Computed values

## underdense amorphous InGaZnO4 of density 5.53 g/cm³, O atom (bonded to 3 In and 1 Zn; 3.17 Å from the defect) at an O vacancy holding one H (charge +1; as H on metal; the missing O was bonded to 3 In and 1 Ga; nearest metals Ga at 1.9 Å, In at 2.2 Å, In at 2.4 Å, In at 2.6 Å and Zn at 3.3 Å)
DFT (r2SCAN) results
remark: not checked against measurements; a learned potential made the glass; includes a lasting rearrangement of the glass; without the cell's charged background, about 0.2 eV higher per unit of positive charge; with the core hole its sign may differ
O 1s XPS binding energy shift (initial-state approximation) referenced to the mean of all O sites in the defect-free film: -0.44 eV
ΔE_B(O 1s, initial state) with respect to the same site in the defect-free cell: -0.10 eV